r²SCAN+rVV10 run on ThAg2Na2Se4 (C2/m) finished: hole effective mass along the b axis = 0.29 mₑ, effective mass of holes at 17° to the c-axis = 2.2 mₑ, effective mass of holes at 17° to the bc-plane normal = 4.2 mₑ